Calculated properties

Fe-Al compound Fe₃Al₈ (C2/c) | r2SCAN | per-atom electron population of the occupied Fe(3d) states: 7.1 | Fe 3d-band center vs. E_F (occupied states): -1.86 eV | per-atom electron population of the occupied Al(3p) states: 2.2 | Al 3p-band center vs. E_F (occupied states): -4.29 eV
lanthanum yttrium telluride (LaYTe₂) (R3̄m) | r2SCAN+rVV10 | per-atom electron population of the occupied Te(5p) states: 4.4 | Te 5p-band center vs. E_F (occupied states): -4.35 eV
CoFeSbO₆ (P3̄1c) | r2SCAN+U | per-atom electron population of the occupied Co(3d) states: 6.9 | mean energy of the filled cobalt 3d states measured from the valence band edge: -3.74 eV | per-atom electron population of the occupied Fe(3d) states: 5.6 | mean energy of the filled iron 3d states measured from the valence band edge: -6.10 eV | per-atom electron population of the occupied Sb(5s) states: 0.7 | mean energy of the filled antimony 5s states measured from the valence band edge: -8.05 eV
Ca-Mg-Zn compound Ca₁₂MgZn₆ (Im3̄) | r2SCAN | per-atom electron population of the occupied Zn(3d) states: 10 | Zn 3d-band center vs. E_F (occupied states): -7.38 eV
K₃Co(NO₂)₆ (Fm3̄) | r2SCAN+U | per-atom electron population of the occupied K(3p) states: 6.0 | mean energy of the filled potassium 3p states measured from the valence band edge: -11.55 eV | per-atom electron population of the occupied Co(3d) states: 7.5 | mean energy of the filled cobalt 3d states measured from the valence band edge: -1.89 eV | per-atom electron population of the occupied N(2p) states: 2.6 | mean energy of the filled nitrogen 2p states measured from the valence band edge: -7.04 eV
barium bismuth arsenide (BaBiAs) (P2₁/m) | r2SCAN+rVV10 | per-atom electron population of the occupied As(4s) states: 1.8 | As 4s-band center vs. E_F (occupied states): -10.48 eV | per-atom electron population of the occupied As(4p) states: 4.0 | As 4p-band center vs. E_F (occupied states): -2.58 eV
Ba-Zn-Sn compound BaZn₂Sn₂ (I4/mmm) | r2SCAN | per-atom electron population of the occupied Sn(5p) states: 3.8 | Sn 5p-band center vs. E_F (occupied states): -2.70 eV
ordered ZrAs₀.₇₅P₀.₂₅ (R3̄m) | r2SCAN | per-atom electron population of the occupied Zr(4d) states: 3.1 | Zr 4d-band center vs. E_F (occupied states): -3.34 eV | per-atom electron population of the occupied As(4s) states: 1.5 | As 4s-band center vs. E_F (occupied states): -11.89 eV | per-atom electron population of the occupied As(4p) states: 3.8 | As 4p-band center vs. E_F (occupied states): -3.93 eV
Cr₂Ti₃Sb(PO₄)₆ (P1) | r2SCAN+U | per-atom electron population of the occupied Cr(3d) states: 4.3 | mean energy of the filled chromium 3d states measured from the valence band edge: -1.90 eV | per-atom electron population of the occupied Ti(3d) states: 1.9 | mean energy of the filled titanium 3d states measured from the valence band edge: -5.33 eV | per-atom electron population of the occupied Sb(5s) states: 1.7 | mean energy of the filled antimony 5s states measured from the valence band edge: -6.53 eV
Mn₂Sn(PO₄)₃ (R3̄c) | r2SCAN+U | per-atom electron population of the occupied P(3p) states: 1.1 | P 3p-band center vs. E_F (occupied states): -6.58 eV | per-atom electron population of the occupied O(2p) states: 5.1 | O 2p-band center vs. E_F (occupied states): -4.48 eV
lanthanum cobalt boride (LaCo₄B₄) (P4₂/n) | r2SCAN | per-atom electron population of the occupied La(5d) states: 2.2 | La 5d-band center vs. E_F (occupied states): -3.91 eV | per-atom electron population of the occupied La(4f) states: 0.2 | La 4f-band center vs. E_F (occupied states): -2.58 eV | per-atom electron population of the occupied Co(3d) states: 7.8 | Co 3d-band center vs. E_F (occupied states): -2.36 eV
Ba4SbPO (I4mm) | r2SCAN+rVV10 | per-atom electron population of the occupied P(3p) states: 4.8 | mean energy of the filled phosphorus 3p states measured from the valence band edge: -0.94 eV | per-atom electron population of the occupied O(2p) states: 5.3 | mean energy of the filled oxygen 2p states measured from the valence band edge: -2.94 eV
calcium manganese rhodium arsenide (Ca₂MnRh₄As₃) (P4̄m2) | r2SCAN | per-atom electron population of the occupied As(4p) states: 3.8 | As 4p-band center vs. E_F (occupied states): -4.38 eV
La-Rh-Ir-In compound La₆RhIrIn₂ (R3̄) | r2SCAN | per-atom electron population of the occupied Ir(5d) states: 7.9 | Ir 5d-band center vs. E_F (occupied states): -3.36 eV | per-atom electron population of the occupied In(5s) states: 1.3 | In 5s-band center vs. E_F (occupied states): -5.07 eV | per-atom electron population of the occupied In(5p) states: 2.4 | In 5p-band center vs. E_F (occupied states): -0.98 eV
copper cobalt gallium sulfide (CuCo₄GaS₈) (F4̄3m) | r2SCAN | per-atom electron population of the occupied Cu(3d) states: 9.6 | mean energy of the filled copper 3d states measured from the valence band edge: -2.12 eV | per-atom electron population of the occupied Co(3d) states: 7.6 | mean energy of the filled cobalt 3d states measured from the valence band edge: -1.75 eV | per-atom electron population of the occupied Ga(4s) states: 1.0 | mean energy of the filled gallium 4s states measured from the valence band edge: -8.38 eV
cesium copper aluminum fluoride (Cs₂CuAl₃F₁₂) (R3̄m) | r2SCAN | per-atom electron population of the occupied Cs(5p) states: 5.9 | mean energy of the filled cesium 5p states measured from the valence band edge: -9.86 eV | per-atom electron population of the occupied Cu(3d) states: 10 | mean energy of the filled copper 3d states measured from the valence band edge: -0.30 eV | per-atom electron population of the occupied Al(3p) states: 0.5 | mean energy of the filled aluminum 3p states measured from the valence band edge: -9.34 eV
La-Y-Co-In compound La₂YCoIn (P4/mmm) | r2SCAN | per-atom electron population of the occupied Co(3d) states: 7.9 | Co 3d-band center vs. E_F (occupied states): -2.15 eV | per-atom electron population of the occupied In(5s) states: 1.3 | In 5s-band center vs. E_F (occupied states): -4.94 eV | per-atom electron population of the occupied In(5p) states: 2.5 | In 5p-band center vs. E_F (occupied states): -0.91 eV
C₆H₁₃Cl₂NO (P1̄) | r2SCAN+rVV10 | per-atom electron population of the occupied N(2p) states: 3.3 | mean energy of the filled nitrogen 2p states measured from the valence band edge: -6.93 eV | per-atom electron population of the occupied Cl(3p) states: 5.4 | mean energy of the filled chlorine 3p states measured from the valence band edge: -1.22 eV
Sr2Mg4Ge3Si (P-4m2) | r2SCAN | per-atom electron population of the occupied Ge(4s) states: 1.7 | Ge 4s-band center vs. E_F (occupied states): -8.15 eV | per-atom electron population of the occupied Ge(4p) states: 4.2 | Ge 4p-band center vs. E_F (occupied states): -1.93 eV | per-atom electron population of the occupied Si(3p) states: 3.6 | Si 3p-band center vs. E_F (occupied states): -2.29 eV
C₁₉H₁₁F₃FeO₄ (P1̄) | r2SCAN+rVV10 | per-atom electron population of the occupied O(2p) states: 4.4 | mean energy of the filled oxygen 2p states measured from the valence band edge: -5.95 eV | per-atom electron population of the occupied F(2p) states: 5.1 | mean energy of the filled fluorine 2p states measured from the valence band edge: -6.40 eV
barium gold silicide (Ba₂Au₆Si₃) (P6̄2m) | r2SCAN | per-atom electron population of the occupied Ba(5p) states: 6.0 | Ba 5p-band center vs. E_F (occupied states): -13.38 eV | per-atom electron population of the occupied Au(5d) states: 9.7 | Au 5d-band center vs. E_F (occupied states): -4.79 eV | per-atom electron population of the occupied Si(3p) states: 3.3 | Si 3p-band center vs. E_F (occupied states): -3.26 eV
Sc2Cu3Ga4 (Cmce) | r2SCAN | per-atom electron population of the occupied Sc(3d) states: 1.9 | Sc 3d-band center vs. E_F (occupied states): -1.78 eV | per-atom electron population of the occupied Cu(3d) states: 9.7 | Cu 3d-band center vs. E_F (occupied states): -3.58 eV | per-atom electron population of the occupied Ga(4s) states: 1.2 | Ga 4s-band center vs. E_F (occupied states): -6.69 eV
CsK2BO3 (Pmmn) | r2SCAN | per-atom electron population of the occupied Cs(5p) states: 5.9 | mean energy of the filled cesium 5p states measured from the valence band edge: -8.33 eV | per-atom electron population of the occupied K(3p) states: 5.9 | mean energy of the filled potassium 3p states measured from the valence band edge: -13.04 eV | per-atom electron population of the occupied B(2p) states: 1.1 | mean energy of the filled boron 2p states measured from the valence band edge: -3.71 eV
Ag-Au-Bi compound Ag₄Au₄Bi (I4/mmm) | r2SCAN | per-atom electron population of the occupied Bi(6p) states: 3.6 | Bi 6p-band center vs. E_F (occupied states): -3.69 eV
Hf2Pt2Cu2InAl (P-4m2) | r2SCAN | per-atom electron population of the occupied Hf(5d) states: 3.2 | Hf 5d-band center vs. E_F (occupied states): -3.02 eV | per-atom electron population of the occupied Pt(5d) states: 8.9 | Pt 5d-band center vs. E_F (occupied states): -4.14 eV | per-atom electron population of the occupied Cu(3d) states: 9.7 | Cu 3d-band center vs. E_F (occupied states): -3.33 eV
Gd₃BiO₄I₄ (Amm2) | r2SCAN+rVV10 | per-atom electron population of the occupied Gd(5d) states: 1.4 | mean energy of the filled gadolinium 5d states measured from the valence band edge: -3.12 eV | per-atom electron population of the occupied Gd(4f) states: 7.1 | mean energy of the filled gadolinium 4f states measured from the valence band edge: -3.63 eV | per-atom electron population of the occupied Bi(6s) states: 1.8 | mean energy of the filled bismuth 6s states measured from the valence band edge: -8.75 eV
Pd-Cd-In compound Pd₃Cd₂In (Cmmm) | r2SCAN | per-atom electron population of the occupied Pd(4d) states: 9.5 | Pd 4d-band center vs. E_F (occupied states): -2.97 eV | per-atom electron population of the occupied Cd(4d) states: 10 | Cd 4d-band center vs. E_F (occupied states): -9.10 eV | per-atom electron population of the occupied In(5s) states: 1.1 | In 5s-band center vs. E_F (occupied states): -6.45 eV
La3Ni6Rh2Pt (R-3m) | r2SCAN | per-atom electron population of the occupied Rh(4d) states: 8.3 | Rh 4d-band center vs. E_F (occupied states): -2.58 eV | per-atom electron population of the occupied Pt(5d) states: 8.9 | Pt 5d-band center vs. E_F (occupied states): -3.86 eV
tantalum gallium germanide (Ta₅GaGe₂) (I4/mcm) | r2SCAN | per-atom electron population of the occupied Ge(4s) states: 1.2 | Ge 4s-band center vs. E_F (occupied states): -10.15 eV | per-atom electron population of the occupied Ge(4p) states: 2.9 | Ge 4p-band center vs. E_F (occupied states): -4.33 eV
Hf-Pd-In-Bi compound Hf₂Pd₂InBi (I4̄2d) | r2SCAN | per-atom electron population of the occupied In(5p) states: 2.6 | mean energy of the filled indium 5p states measured from the valence band edge: -2.23 eV | per-atom electron population of the occupied Bi(6s) states: 1.6 | mean energy of the filled bismuth 6s states measured from the valence band edge: -11.83 eV | per-atom electron population of the occupied Bi(6p) states: 3.6 | mean energy of the filled bismuth 6p states measured from the valence band edge: -3.52 eV
ordered K₂AgAs₀.₅P₀.₅ (Amm2) | r2SCAN+rVV10 | per-atom electron population of the occupied As(4p) states: 4.6 | mean energy of the filled arsenic 4p states measured from the valence band edge: -1.04 eV | per-atom electron population of the occupied P(3p) states: 4.6 | mean energy of the filled phosphorus 3p states measured from the valence band edge: -1.11 eV
Sc-Au-Ga compound Sc₂Au₈Ga (Immm) | r2SCAN | per-atom electron population of the occupied Ga(4p) states: 2.6 | Ga 4p-band center vs. E_F (occupied states): -4.25 eV